Calculated properties

Compound; Case; Method; Remark; ¹⁷O quadrupolar coupling constant C_Q [MHz]; η (EFG)
amorphous In-Ga-Zn-O (In:Ga:Zn = 2:1:3); O atom (bonded to 3 In and 1 Ga at 1.88 to 2.37 Å), undefected host, quenched structure no. 4; r2SCAN meta-GGA; "such values missed their lab check; a learned potential made the glass; the sign means little, as η is near 1"; 2.11; 0.94